First-principles data

1. rhombohedral La₃NaO₅ (R-3m, No. 166): DFT (r2SCAN) surface energy weighted by Wulff facet area fractions 0.60 J m-2, percentage area of the main crystallographic form in the equilibrium habit 60 %, flatness of the Wulff polyhedron 1.78, elongation of the equilibrium crystal habit 1, sphericity Ψ of the equilibrium particle shape 0.80, ΔEf (5 nm particle) -3.207 eV/atom
2. monoclinic Ta₂₀Si₁₃ (C2/c, No. 15): DFT (r2SCAN) surface energy weighted by Wulff facet area fractions 2.22 J m-2, percentage area of the main crystallographic form in the equilibrium habit 26 %, flatness of the Wulff polyhedron 1.4, elongation of the equilibrium crystal habit 1.02, sphericity Ψ of the equilibrium particle shape 0.93, ΔEf (5 nm particle) -0.340 eV/atom
3. trigonal Y₅N₄F₂ (P-3m1, No. 164): r²SCAN+rVV10 surface energy weighted by Wulff facet area fractions 0.74 J m-2, percentage area of the main crystallographic form in the equilibrium habit 62 %, flatness of the Wulff polyhedron 3.72, elongation of the equilibrium crystal habit 1, sphericity Ψ of the equilibrium particle shape 0.66, ΔEf (5 nm particle) -2.463 eV/atom
4. Ti10C9Bi (P3m1): DFT (r2SCAN) surface energy weighted by Wulff facet area fractions 0.31 J m-2, percentage area of the main crystallographic form in the equilibrium habit 93 %, elongation of the equilibrium crystal habit 1